DFT results

| crystal | space group | method | calculated E_gap [eV] |
|---|---|---|---|
| Al4PAs2Sb | #111 | r2SCAN0 | 2.06 |